First-principles data

## nickel thiophosphate in C2/m, under uniaxial strain of +1% in the [100] direction
PBE+D3(BJ) results
magnetic moment: 0.00 μB/atom

## Ti4VCN4 in R3m
r2SCAN results
density of states within about 0.2 eV of the Fermi level: 0.455 states/eV per atom

## SiGeN2O in P2_1, +2% biaxial strain parallel to (100)
GLLB-SC results
remark: doubtful
hole mass (harmonic mean over directions): 7.673 m_e

## MoV3O8 in Cm
SevenNet-0 (machine-learned potential) results
lowest optical phonon at the zone centre (negative if imaginary): 81.73 cm⁻¹

## WMo3 in P-1
TPSS results
density of states within about 0.4 eV of the Fermi level: 0.598 states/eV per atom

## In3PAs2 in Imm2
GFN1-xTB (tight binding) results
lowest optical phonon at the zone centre (negative if imaginary): 26.45 cm⁻¹

## PdNiSi2 in Pmn2_1
PBEsol results
formation energy: -0.56 eV/atom

## W2Mo2S3Se5 in P3m1, +1.6% biaxial strain parallel to (0001)
GFN1-xTB (tight binding) results
calculated smallest direct gap: 0.576 eV

## DyNbS4 in I-4m2
MACE-MPA-0 (machine-learned potential) results
volume: 26.0 Å³/atom

## BaGa2ZrO6 in R32
PBE results
calculated band gap: 2.70 eV

## Al2AsSb in R3m
mBJ results
electron effective mass: 0.15 m_e

## HfGe2SiO8 in Imm2, at 4 GPa
LDA results
calculated smallest direct gap: 2.381 eV